Computed values

trigonal In5GaPAs5 (space group P3m1, #156), neutral As vacancy (V_As) (site 3 of 5), supercell size: 36 atoms, reference: pure elements by GGA-PBEsol -> formation energy 2.29 eV
orthorhombic InGa2PSb2 (space group Imm2, #44), (010) surface plane, 6.4 Å thick film by GGA-PBEsol -> mean distance to the nearest neighbour 2.565 Å, distance between the film's outermost nuclei 4.976 Å, shortest distance between two atoms 2.437 Å
tetragonal Nb5CN4 (space group I4/m, #87) by GGA-PBEsol -> density of states within about 0.2 eV of the Fermi level 0.388 states/eV per atom, shear modulus (Hill average) 151.4 GPa, Young's modulus (Hill average) 393.4 GPa, elastic constant C11 591.9 GPa, elastic constant C12 207.8 GPa, elastic constant C13 153.6 GPa
tetragonal Ge2SiC (space group P-4m2, #115) by GGA-PBEsol -> density of states within about 0.4 eV of the Fermi level 0.093 states/eV per atom